| Crystal | Symmetry | System | Functional | Frequency of the lowest Γ-point optical mode (negative values denote imaginary frequencies) [cm-1] |
|---|---|---|---|---|
| HoRu2Sn2 | I4/mmm | - | PET-OMat-S (machine-learned potential) | -35.04 |
| boron nitride | F-43m, No. 216 | +2% biaxial strain in (001), no Poisson relaxation | GFN1-xTB (tight binding) | 956.3 |
| PZO | Pm-3m, No. 221 | using the PbTiO3 cell parameters | GGA-PBE | -179.3 |
| antimony(III) telluride | R-3m, No. 166 | 3 GPa | PBE+D3(BJ) | 59.45 |
| BeS2 | Cccm, No. 66 | biaxially strained by +3% in the (001) plane | GGA-PBEsol | 130.3 |
| BAlAsSb | P3m1, No. 156 | - | PET-MAD-S 1.6 (machine-learned potential) | 70.35 |
| Al2PAs | P2_13, No. 198 | - | GFN1-xTB (tight binding) | 73.71 |
| Sr2ScNbO6 | P4/mmm, No. 123 | - | GGA-PBEsol | -147.3 |